DFT (r2SCAN) predicts that the neutral Vac_O defect in Al3CuLa4O12 in P2_1/c has a change of the net moment by a vacancy of 0.00 μB.